Task: estimate the hybrid DFT (HSE06) result for wurtzite MnTe [P63mc].
Answer: magnetic moment per atom 0.00 μB per atom

Task: estimate the hybrid DFT (HSE06) result for Ti16Ge8O47Se [P1].
Answer: ΔHf -2.62 eV per atom

Q: What does HSEsol give for Hf2N2Te [Immm]?
A: The magnetic moment per atom is 0.00 μB per atom.

Q: What does DFT (r2SCAN) give for Sc3Hf3C5 [C2/m]?
A: The calculated bandgap is 0.00 eV.

Q: What does DFT (PBEsol) give for the (110) Nd2CuGa3 surface [Imm2]?
A: The surface energy is 1.20 J/m².

Q: What does r2SCAN+rVV10 give for the (201) Li3B2N2 surface [Immm]?
A: The surface energy is 0.74 J/m².

Task: estimate the hybrid DFT (HSE06) result for PbLa6O4(PO4)4 [P-1] (remark: without LO-TO splitting).
Answer: top zone-centre optical mode 1112 1/cm

Q: What does QSGW with the vertex give for AsS3 [P321]?
A: The bandgap Eg (QSGW + vertex) is 3.58 eV and the minimum direct band gap from QSGW with vertex corrections is 4.04 eV.